compound; space group; case; theory; theoretical band gap [eV]
D03 AlCu3; -; biaxial ε∥ = +2%, (111) plane; HSE06 hybrid DFT; 0.00
As2F2O6Zr; No. 164; pressure: 4 GPa; TASK; 5.38